Simulation summary

Ge1 Si7 (R3m, no. 160) (uniaxial strain ε = +3% along [0001]) was studied in PBE, where its computed smallest direct gap equals 1.495 eV.
Within PET-OMAD-S (machine-learned potential), C1 Ge2 Si2 Sn1 (Imm2, no. 44) is found to have a volume of 18.9 Å³ per atom.
As2 Ga3 P1 (P3m1, no. 156) was studied in HSE06, where its computed band gap equals 1.43 eV.
iron thiogermanate (Fd-3m, no. 227) (ε_biax = +0.8% in the (001) plane) was studied in PBEsol, where its density equals 4.624 g/cm³, its mean distance to the nearest neighbour equals 2.265 Å, its shortest distance from S to its first shell of neighbours equals 2.244 Å, its longest distance from S to its first shell of neighbours equals 2.393 Å and its strain normal to the (001) plane equals -0.761 %.
N6 Nb5 Ta1 (R32, no. 155) (under 3 GPa) was studied in BLYP, where its density of states within about 0.4 eV of the Fermi level equals 0.126 states/eV per atom.
Within PBE+D3(BJ), SnSSe (P21/m) is found to have a volume of 24.1 Å³ per atom.
Ga2 In1 N3 (I-4m2, no. 119) was studied in PBE+D3(BJ) (remark: without LO-TO splitting), where its top optical phonon equals 637 cm⁻¹.
Within HSE06, cubic Cs2NaFeF6 is found to have a largest spin moment on one atom of 4.345 μB.
Within PBE, RbKRe4As4 (C2/m) (+0.5% biaxial strain in the (010) plane) is found to have a density of states within about 0.2 eV of the Fermi level of 0.488 states/eV per atom.
L12 LuAl3 (Pm-3m) was studied in rev-vdW-DF2 (remark: doubtful), where its mean Fermi velocity equals 7.262 10⁵ m/s.
Within HSEsol, Al1 As1 Ga3 P3 (R3m, no. 160) is found to have a computed band gap of 1.87 eV.
Within SevenNet-0 (machine-learned potential), ZrNbSi4 (Amm2) is found to have a lowest optical phonon at the zone centre (negative if imaginary) of 101.4 cm⁻¹.